crystal & space group & system & theory & remark & result & lab value \\
\hline
MoSi2-type Au2Al(001) surface & - & 13.1 Å film & GGA-PBE & doubtful: it includes the strain energy of another functional's geometry & surface energy 1.05 J/m² & - \\
rhombohedral LiNbO3(11-20) surface & R3c & 7.7 Å film & HSE06@PBE & - & electron affinity 3.57 eV & LiNbO3 (R3c): electron affinity = 1.5 eV \\